Within r2SCAN on r2SCAN+rVV10 geometries, a surface Al atom (bonded to 6 O; 0.7 Å below the adsorbate-free surface's top heavy atom) beside reacted HCOOH (split into CHO2 (on Al) and H (on O)) on bare α-Al₂O₃ (0001) substrate (adsorbate coverage of 0.73 per nm²) (remark: other products may be lower) is found to have an initial-state Bader charge of Al (no core hole) of 2.48 e and a net Bader charge of the core-ionized aluminum atom, core-hole charge included of 2.92 e.